First-principles data

Crystal; Symmetry; experiment; Functional; Remark; Result
Sr3Nb2As4; C2/c, no. 15; -; DFT (r2SCAN); -; "volumetric mass density 4.97 g/cm^3; formation energy ΔEcp relative to the most competing phases 159 meV/atom; cohesive energy (E_coh) 4.25 eV atom⁻¹; density of states at the Fermi level 0.31 per eV per atom"
Ba2Zn2Be2Mn2As2Te5; I-4m2, no. 119; -; r2SCAN+rVV10; -; mean atomic volume 26.0 Å³ per atom
BAsF6; P1, no. 1; -; r2SCAN+rVV10; -; heat of formation -2.63 eV atom⁻¹
LiAl(SeO4)2; P-4, no. 81; -; DFT (r2SCAN); -; "shear modulus 10 GPa; modulus of elasticity 24 GPa"
VPt2Al3; R-3m, no. 166; -; DFT (r2SCAN); -; "volumetric mass density 9.43 g/cm^3; formation energy ΔEcp relative to the most competing phases 26 meV/atom; cohesive energy (E_coh) 5.37 eV atom⁻¹; density of states at the Fermi level 0.31 per eV per atom"
Mn2AlGe2; C2/m, no. 12; -; DFT (r2SCAN); -; calculated energy gap 0.00 eV
CaSc2Si2; P21/c, no. 14; -; DFT (r2SCAN); the magnetic order is undecided; net magnetization 0.07 μ_B/atom
hexagonal-diamond Ge(10-10); P63/mmc, no. 194; Ge (Fd-3m): work function 4.4 eV (300 K); DFT (r2SCAN); -; WF 4.59 eV